formula	method	remark	result
gas-phase reaction LaBr3 + NH3 → LaBr2(NH2) + HBr	PBE0-D3(BJ)	not checked against measurements	reaction enthalpy change, ΔH_rxn (298 K) 121.2 kJ/mol; ΔS_rxn at 298 K and 1 bar 12 J/(mol K)
gas-phase reaction GeMe3(iPr) → GeHMe3 + propene	ωB97M(2)//PBE0-D3(BJ)	not checked against measurements	reaction enthalpy change, ΔH_rxn (298 K) 106.0 kJ/mol
gas-phase reaction AlH2I → AlI + H2	RPBE//PBE0-D3(BJ)	not checked against measurements	molar enthalpy of reaction at 298 K 47.9 kJ/mol
gas-phase reaction TaCp(CO)4 → Ta(CO)4 + Cp	r2SCAN-D4//PBE0-D3(BJ)	not checked against measurements	molar enthalpy of reaction at 298 K 485.4 kJ/mol